DFT results

formula & symmetry & case & theory & remark & result \\
\hline
OH-terminated m-ZrO₂(1̄11) (4.5 bridging OH nm⁻²) & - & Cl atom (bonded to Si; one of 3 alike) of intact adsorbed Si2Cl6, θ = 0.75 nm⁻² & r²SCAN ΔSCF on r²SCAN+rVV10 geometries & its lab check passed, but had no case like this; partly dissociated, with a bond stretched by over 18%; a bond of the surface opens & Cl 2p3/2 BE (vs. E_vac of the adsorbate-free surface, one-point calibration to experiment) 204.09 eV \\
zinc-blende cadmium telluride & F4̄3m & I dopant on a Te site (I_Te), under the most favourable growth conditions for the dopant, Δμ_I = -1.06 eV and Δμ_Te = -1.03 eV relative to the elemental phases & r²SCAN+rVV10 with HSE06 band edges + a hydrogenic model with r²SCAN's band mass & not checked against measurements & defect formation energy ΔHD,q (q = 0, EF = EV) 0.80 eV \\
amorphous Ga-Zn oxide (Ga:Zn = 2:1) & - & O atom (bonded to 3 Ga; 3.69 Å from the defect) at interstitial H (charge +1; as a hydroxyl; nearest metals Zn at 2.3 Å, Ga at 2.4 Å, Zn at 2.8 Å, Ga at 3.0 Å and Ga at 3.1 Å) & DFT-r2SCAN & not checked against measurements; a learned potential made the glass; without the cell's charged background, about 0.2 eV higher per unit of positive charge; with the core hole its sign may differ & initial-state oxygen 1s core-electron binding energy minus its mean value in the film without defects 1.02 eV; O 1s BE shift (initial state only, same atom, defective minus pristine) 0.09 eV \\
bare TiN(100) & - & ordered monolayer of the amine C10H6F17N (R-NH2 → RNH2*, R = 1H,1H,2H,2H-perfluorodecyl), 3.2 molecules per nm², 2 per cell & rev-vdW-DF2 & - & number of gauche defects in the chains 1 per cell; avg. no. of bonds to substrate 1 per molecule; average N(molecule)–Ti(surface) bond distance 2.35 Å \\